{"compound": "Pd₂ZrMg", "space_group": "P6₃/mmc, #194", "method": "LDA", "mean density of states in a window of roughly ±0.2 eV centred on E_F [states/eV per atom]": 0.627}
{"compound": "In₅Ni", "space_group": "P4/mmm, #123", "method": "HSE06", "mean density of states in a window of roughly ±0.2 eV centred on E_F [states/eV per atom]": 0.414}
{"compound": "Sc₂ZnGeO₆", "space_group": "P4/mmm, #123", "method": "WC", "mean density of states in a window of roughly ±0.2 eV centred on E_F [states/eV per atom]": 0.123}
{"compound": "lutetium polonide", "space_group": "P6₃/mmc, #194", "method": "r2SCAN", "mean density of states in a window of roughly ±0.2 eV centred on E_F [states/eV per atom]": 0.652, "arithmetic mean of the Voigt and Reuss shear moduli [GPa]": 27.41, "Hill Young's modulus E_H [GPa]": 70.81, "second-order elastic constant C11 [GPa]": 90.30, "second-order elastic constant C12 [GPa]": 38.49, "second-order elastic constant C13 [GPa]": 39.05}
{"compound": "Ti₂BAs", "space_group": "Cmcm, #63", "system": "with the lattice vectors of Zr₂BAs", "method": "SCAN+rVV10", "mean density of states in a window of roughly ±0.2 eV centred on E_F [states/eV per atom]": 0.503}
{"compound": "RhCoCl₆", "space_group": "R-3, #148", "system": "P = 3 GPa", "method": "r2SCAN", "mean density of states in a window of roughly ±0.2 eV centred on E_F [states/eV per atom]": 0.631, "spin polarization P close to the Fermi level [%]": -49.90, "largest local magnetic moment (spin contribution) [Bohr magnetons]": 2.613}
{"compound": "Mn₄NbZr", "space_group": "F-43m, #216", "system": "spin arrangement: tetrahedral", "method": "PBEsol", "mean density of states in a window of roughly ±0.2 eV centred on E_F [states/eV per atom]": 1.823, "largest local magnetic moment (spin contribution) [Bohr magnetons]": 0.015, "energy relative to the ferromagnetically initialized state [meV per Mn atom]": 18.49}
{"compound": "MnTiSb", "space_group": "P4/nmm, #129", "system": "shear strain of +3.38% between the [001] and [100] directions", "method": "LDA", "mean density of states in a window of roughly ±0.2 eV centred on E_F [states/eV per atom]": 0.548}
{"compound": "Pt₆CrV", "space_group": "P4/mmm, #123", "system": "-1.5% (001) biaxial strain", "method": "HSE06", "remark": "doubtful: the cells may be in different spin or electronic states, so their differences needn't come from the stated change", "mean density of states in a window of roughly ±0.2 eV centred on E_F [states/eV per atom]": 0.594, "spin polarization P close to the Fermi level [%]": 29.05, "largest local magnetic moment (spin contribution) [Bohr magnetons]": 3.491, "strain energy E_s [meV per atom]": 5.548}
{"compound": "In₃O", "space_group": "R-3c, #167", "method": "vdW-DF2", "mean density of states in a window of roughly ±0.2 eV centred on E_F [states/eV per atom]": 0.310}
{"compound": "tantalum diselenide", "space_group": "Fmm2, #42", "system": "biaxially strained by +2% in the (010) plane, cell otherwise fixed", "method": "r²SCAN-L", "mean density of states in a window of roughly ±0.2 eV centred on E_F [states/eV per atom]": 0.858, "mean Fermi speed [10⁵ m/s]": 2.413}
{"compound": "Rh₇Au", "space_group": "Fm-3m, #225", "system": "uniaxial [110] strain of -1.2%", "method": "LDA", "mean density of states in a window of roughly ±0.2 eV centred on E_F [states/eV per atom]": 1.667}